Q: What does DFT-LDA give for monoclinic CuSe (space group C2/m) (remark: doubtful: it relaxed to a cell whose proportions differ from the given one's by over 8%)?
A: The density of electronic states g(E) within roughly 0.4 eV on either side of the Fermi level is 0.484 states/eV per atom.

Q: What does AM05 give for orthorhombic Mn2Fe4Al3Sn3 (space group Imm2)?
A: The density of electronic states g(E) within roughly 0.4 eV on either side of the Fermi level is 0.683 states/eV per atom, the near-EF spin polarization is -31.89 % and the max. atomic spin moment ms is 2.480 μ_B.